Calculated properties

According to DFT (PBEsol), Cl_{P} (site 3 of 8) in TaNbMo2P4 (space group P3m1) (x_Cl = 4.17%) has an electronic DOS in a window of about ±0.4 eV centered on the Fermi energy of 0.444 states/eV per atom. At the DFT (r2SCAN) level, ScMn2Ga4(101) (space group I4/mmm) (d_slab = 11.9 Å) shows an electronic DOS in a window of about ±0.2 eV centered on the Fermi energy of 0.557 states/eV per atom, a spin polarisation of the electronic states near the Fermi level of -24.87 % and a largest atomic spin magnetic moment of 4.026 Bohr magnetons.